atomic Cl adsorbed on Mo(110), with half a layer of O in threefold hollows (2×1), coverage 0.89 per nm² / r2SCAN+rVV10 in VASP (remark: not checked against measurements) / binding energy to the surface (negative if bound): -3.95 eV / E_ad referenced to 0.5 Cl2: -2.66 eV